Calculated properties

Crystal  Symmetry  System  expt.  Theory  Theoretical energy gap [eV]
VSnS4  Cmmm  at 1.5 GPa  -  AM05  0.00
Al₂BGaN₄  P3m1, no. 156  -  -  optB88-vdW  3.51
GaBNP  P-6m2  +2.4% biaxial strain in the (0001) plane  -  RPBE+D3  0.33
Ba-Al compound BaAl₂  Fd3̄m, no. 227  at the lattice parameters of CaAl₂  -  DFT-PBEsol  0.00
hafnium niobium titanium oxide (HfNbTi₂O₈)  C2/m, no. 12  -  -  WC  0.00
Al₂AsGa₂P₂Sb  Cm, no. 8  -  -  GW (G0W0@PBE)  1.34
h-boron nitride  -  -0.5% (0001) biaxial strain  unstrained BN (hexagonal, P63/mmc): band gap = 6.4 eV (approximate)  HSE06@PBE  4.85
LiPSe₂  C2/m, no. 12  -  -  WC  0.00
In5ScN6  Pmm2  on the lattice of In5AlN6  -  B3LYP  1.63
rock-salt AgCl  Fm-3m  -  band gap = 3.2 eV (indirect)  DFT (LDA)  0.61
SSeZn₂  P3m1, no. 156  +3% (0001) biaxial strain  -  GW (G0W0@PBE)  2.33
gallium aluminum selenide (Ga₅Al₃Se₈)  P3m1, no. 156  +1.12% [11̄00]/[0001] shear strain  -  HSE06@PBE  1.60
bismuth gallium sulfide (BiGaS₃)  R3c, no. 161  under 0.5 GPa pressure  -  MS2  1.07
Ge2Sb2Te5  Cm  +2.4% biaxial strain in the (100) plane  Ge2Sb2Te5 (hexagonal): optical gap = 0.5 eV (degenerate p-type, Burstein-Moss shifted)  HSE03  0.00
mercury zinc tin oxide (HgZnSn₂O₆)  R3, no. 146  +1.2% (0001) biaxial strain  -  optB88-vdW  0.43
SrMgHfTiO6  F-43m  at 8 GPa  -  PBE+SOC  1.79